breaking of the silicon–germanium bond of Si(GeH3)2(OH)-GeH3, a cluster mimicking SiGe, by the F⁻ anion with the NH4⁺ cation in water, associative mechanism, 3 additional explicit waters, preformed etchant complex at 1 mol/L by PBE0-D3(BJ)/SMD//B3LYP-D4 (remark: this method missed its lab check; ωB97M-V's barriers for Ge and SiGe are far above those from measured etch rates) → ΔG‡ at 25 °C (maximum rise in G from the reactants or any prior minimum) 51.1 kJ mol⁻¹, common logarithm of the transition-state theory (TST) rate per bond per second with 1 molar pre-associated etchant at 25 °C 3.8
aqueous cleavage of the Si-O bond of Si(OH)2-O in the ring Si(OH)2O(SiH2O)3 (a cluster model of SiO2) by HF with H3PO4, associative mechanism, 3 additional explicit waters, preformed etchant complex at 1 mol/L by LC-ωPBE-D3(BJ)/SMD//B3LYP-D4 (remark: this method missed its lab check; in ωB97M-V/SMD it lies below a neighboring minimum, so is no barrier from that side) → free-energy change from the separated reactants to the second transition state (Si–O bond scission accompanied by hydrogen transfer) at 25 °C 41.0 kJ mol⁻¹
thermal ALD of Ru on Ru(10-11) using (ethylbenzene)(1,3-cyclohexadiene)Ru(0) followed by NH3, doses: 10 Pa for 2 s then 100 Pa for 10 s, with 5 s purges, PhEt: ethylbenzene, chd: 1,3-cyclohexadiene by a mean-field microkinetic model on r2SCAN+rVV10//rev-vdW-DF2 (worse than guessing on published processes) (remark: this model missed its lab check; the model has no sink for the precursor's carbon, so any that stays limits growth; no growth of Ru, with solid C favoured; that may be false, as this functional puts deposition too far uphill) → net areal density of Ru atoms added per cycle at 100 °C 0.0088 atoms/nm², net areal density of Ru atoms added per cycle at 200 °C 0.00 atoms/nm², net areal density of Ru atoms added per cycle at 300 °C 0.00 atoms/nm², net areal density of Ru atoms added per cycle at 400 °C 0.14 atoms/nm²
a 5-atom Fe cluster on Ir(111), unreacted with the surface by RPBE (remark: the same calculation in r2SCAN+rVV10 missed its lab check) → relative energy of the upright or heaped isomer with respect to the flat-lying isomer 0.76 eV